Calculated properties

Calculations on a native selenium interstitial in tetragonal CaGa2Se4 (space group #97) with r2SCAN+rVV10 with HSE06 band edges yield an ε(1+/2+) − Ev of 1.29 eV, an Ec − ε(1+/2+) of 1.33 eV, an ε(0/1+) − Ev of 1.95 eV, an Ec − ε(0/1+) of 0.67 eV, an ε(1−/0) − Ev of 2.05 eV and an Ec − ε(1−/0) of 0.57 eV.
With DFT (r2SCAN), we obtain for the (21-1) surface of LuYO3 (space group C2) (ending in 3 O over 6 O, from the bulk band edges) an ionisation energy of 6.05 eV.